crystal & symmetry & case & method & computed minimum vertical band gap [eV] & observed \\
\hline
rock-salt CaSe & Fm-3m & +1.5% uniaxial strain along [111], other dimensions held & TASK & 4.401 & unstrained CaSe (NaCl type, Fm-3m): smallest direct gap 4.9 eV (single crystal, 2 K, direct gap at X point) \\
MgO3Zr & R-3 & - & DFT (PBEsol) & 4.596 & - \\
ordered Na1.5Li0.5Te & P-4m2 & - & r2SCAN0 & 4.039 & - \\
CoS4Sb & C2/m & - & HSEsol & 1.508 & - \\
NaTe & P63/mmc & in the unit cell of NaSe & PBE0 & 1.569 & - \\
Ca2SnTe3 & Immm & - & HSE06 hybrid DFT & 1.559 & - \\
Cs2BaCd2O4 & C2/m & - & DFT-LDA & 1.477 & - \\
ordered Ge0.2Si0.8C & P3m1 & in the unit cell of SnSi4C5 & TPSSh & 3.506 & - \\